DFT-r2SCAN predicts that an O atom (bonded to 3 In; 2.65 Å from the defect) at an O vacancy (charge 0; the missing O was bonded to 2 In and 1 Ga; nearest metals In at 1.5 Å, Ga at 1.7 Å, In at 2.5 Å, Zn at 3.2 Å and In at 3.5 Å) in amorphous InGaZnO4 with a low mass density of 5.53 g cm⁻³ (remark: such values missed their lab check; a learned potential made the glass) has an electric quadrupole coupling constant C_Q of the O-17 nucleus of 5.62 MHz and an EFG asymmetry parameter η of 0.48.

LAK on r2SCAN geometries gives an O atom (bonded to 1 In, 1 Ga and 1 Zn; 2.72 Å from the defect) at interstitial H (charge -1; as a hydroxyl; nearest metals Ga at 2.3 Å, In at 2.4 Å, In at 2.4 Å, Zn at 2.5 Å and Ga at 2.5 Å) in amorphous indium gallium zinc oxide with an atomic ratio of In:Ga:Zn = 2:2:1 (remark: such values missed their lab check; a learned potential made the glass; it may ionize in a larger cell; metals trap two of the electrons, and in HSE06 such forms are almost never as stable as charge +1; the sign means little, as η is near 1) an electric quadrupole coupling constant C_Q of the O-17 nucleus of 2.93 MHz.

LAK on r2SCAN geometries predicts that an O atom (bonded to 2 In and 1 Ga; 3.38 Å from the defect) at interstitial H (charge -1; as a hydroxyl; nearest metals In at 2.6 Å, In at 2.6 Å, In at 2.7 Å, Ga at 2.8 Å and Ga at 2.9 Å) in amorphous In-Ga oxide (In:Ga = 3:1) (remark: such values missed their lab check; a learned potential made the glass; it may ionize in a larger cell; metals trap two of the electrons, and in HSE06 such forms are almost never as stable as charge +1) has an electric quadrupole coupling constant C_Q of the O-17 nucleus of 5.67 MHz.

HSE06 on r2SCAN geometries predicts that an O atom (bonded to 2 In and 1 Zn at 2.01 to 2.24 Å) in amorphous oxide of In and Zn in the atomic ratio 1:1 (pristine structure from quench run 2) (remark: such values missed their lab check; a learned potential made the glass; the sign means little, as η is near 1) has an electric quadrupole coupling constant C_Q of the O-17 nucleus of 3.52 MHz.

HSE06 on r2SCAN geometries predicts that an O atom (bonded to 3 In; 2.61 Å from the defect) at interstitial H (charge +1; as a hydroxyl; nearest metals In at 2.5 Å, In at 2.6 Å, In at 2.8 Å, In at 2.9 Å and In at 2.9 Å) in amorphous indium gallium zinc oxide with an atomic ratio of In:Ga:Zn = 10:1:1 (remark: such values missed their lab check; a learned potential made the glass; the structure isn't a minimum in HSE06; includes a lasting rearrangement of the glass) has an electric quadrupole coupling constant C_Q of the O-17 nucleus of 6.00 MHz.

DFT-r2SCAN gives an O atom (bonded to 2 In and 1 Ga at 1.86 to 2.07 Å) in amorphous indium gallium zinc oxide with an atomic ratio of In:Ga:Zn = 3:1:1 (pristine structure from quench run 1) (remark: such values missed their lab check; a learned potential made the glass) an electric quadrupole coupling constant C_Q of the O-17 nucleus of 3.64 MHz and an EFG asymmetry parameter η of 0.81.

DFT-r2SCAN predicts that an O atom (bonded to 4 Zn; 2.95 Å from the defect) at interstitial H (charge -1; as H on metal; nearest metals Zn at 1.7 Å, Zn at 2.0 Å, Zn at 2.2 Å, Zn at 3.0 Å and Ga at 3.2 Å) in amorphous oxide of Ga and Zn in the atomic ratio 1:5 (remark: such values missed their lab check; a learned potential made the glass; usually not the lowest form at this charge) has an electric quadrupole coupling constant C_Q of the O-17 nucleus of 2.38 MHz and an EFG asymmetry parameter η of 0.57.

HSE06 on r2SCAN geometries predicts that an O atom (bonded to 2 In and 1 Ga; 2.52 Å from the defect) at interstitial H (charge -1; as H on metal; nearest metals In at 1.7 Å, In at 2.1 Å, Zn at 2.9 Å, Ga at 3.0 Å and In at 3.1 Å) in amorphous In-Ga-Zn oxide (In:Ga:Zn = 4:2:3) (remark: such values missed their lab check; a learned potential made the glass; usually not the lowest form at this charge) has an electric quadrupole coupling constant C_Q of the O-17 nucleus of 4.52 MHz.

DFT-r2SCAN predicts that an O atom (bonded to 2 In and 1 Zn; 3.23 Å from the defect) at interstitial H (charge +1; as a hydroxyl; nearest metals Zn at 2.3 Å, Zn at 2.3 Å, Zn at 2.5 Å, In at 2.6 Å and In at 2.7 Å) in amorphous indium gallium zinc oxide with an atomic ratio of In:Ga:Zn = 3:1:2 (remark: such values missed their lab check; a learned potential made the glass) has an electric quadrupole coupling constant C_Q of the O-17 nucleus of 4.64 MHz and an EFG asymmetry parameter η of 0.42.

DFT-r2SCAN gives an O atom (bonded to 3 Ga at 1.85 to 1.86 Å) in amorphous indium gallium zinc oxide with an atomic ratio of In:Ga:Zn = 1:3:2 (pristine structure from quench run 7) (remark: such values missed their lab check; a learned potential made the glass) an electric quadrupole coupling constant C_Q of the O-17 nucleus of 5.54 MHz and an EFG asymmetry parameter η of 0.14.

DFT-r2SCAN predicts that an O atom (bonded to 3 In; 3.94 Å from the defect) at an O vacancy holding one H (charge +1; as H on metal; the missing O was bonded to 3 In and 1 Zn; nearest metals In at 2.0 Å, In at 2.4 Å, In at 2.5 Å, Zn at 2.9 Å and In at 3.4 Å) in amorphous indium gallium zinc oxide with an atomic ratio of In:Ga:Zn = 5:1:3 (remark: such values missed their lab check; a learned potential made the glass; the structure isn't a minimum in HSE06) has an electric quadrupole coupling constant C_Q of the O-17 nucleus of 3.76 MHz and an EFG asymmetry parameter η of 0.58.

HSE06 on r2SCAN geometries predicts that an O atom (bonded to 4 In at 2.09 to 2.33 Å) in In2O3 in the amorphous state (pristine structure from quench run 3) (remark: such values missed their lab check; a learned potential made the glass) has an electric quadrupole coupling constant C_Q of the O-17 nucleus of -1.60 MHz.

HSE06 on r2SCAN geometries gives an O atom (bonded to 3 In and 1 Ga at 1.87 to 2.26 Å) in amorphous oxide of In and Ga in the atomic ratio 1:1 (pristine structure from quench run 3) (remark: such values missed their lab check; a learned potential made the glass) an electric quadrupole coupling constant C_Q of the O-17 nucleus of -2.34 MHz.

DFT-r2SCAN gives an O atom (bonded to 1 In and 3 Zn; 2.93 Å from the defect) at an O vacancy holding two H (charge 0; as two H on metals; the missing O was bonded to 2 In and 2 Zn; nearest metals In at 2.1 Å, Zn at 2.2 Å, Zn at 2.3 Å, In at 2.3 Å and Zn at 3.3 Å) in amorphous In-Zn oxide (In:Zn = 2:1) (remark: such values missed their lab check; a learned potential made the glass) an electric quadrupole coupling constant C_Q of the O-17 nucleus of -1.61 MHz and an EFG asymmetry parameter η of 0.20.

HSE06 on r2SCAN geometries predicts that an O atom (bonded to 1 In, 1 Ga and 2 Zn; to 1 Ga and 2 Zn without the defect; 2.56 Å from the defect) at an O vacancy (charge +2; the missing O was bonded to 1 In, 1 Ga and 1 Zn; nearest metals Ga at 1.9 Å, In at 2.1 Å, Zn at 2.3 Å, Zn at 3.2 Å and Zn at 3.3 Å) in amorphous indium gallium zinc oxide with an atomic ratio of In:Ga:Zn = 1:1:4 (remark: such values missed their lab check; a learned potential made the glass; includes a lasting rearrangement of the glass) has an electric quadrupole coupling constant C_Q of the O-17 nucleus of 3.91 MHz.

LAK on r2SCAN geometries predicts that an O atom (bonded to 1 In and 3 Zn at 1.91 to 2.18 Å) (the lower in coupling of 2 such) in amorphous oxide of In and Zn in the atomic ratio 1:2 (pristine structure from quench run 1) (remark: such values missed their lab check; a learned potential made the glass; the sign means little, as η is near 1) has an electric quadrupole coupling constant C_Q of the O-17 nucleus of 1.36 MHz.